First-principles data

Na4Li2GeSbS2 (I4/mmm, #139), element: Sb; r2SCAN meta-GGA; range of the isomer shifts of ¹²¹Sb's sites 0.00 mm/s; quadrupole coupling of ¹²¹Sb 9.08 mm/s